Crystal	Symmetry	Case	Functional	Cell volume per atom [Å³/atom]
monoclinic SnPtS₂Se₂	Pm, monoclinic	+2.4% uniaxial strain parallel to [010]	MACE-MPA-0+D3(BJ) (machine-learned potential)	21.8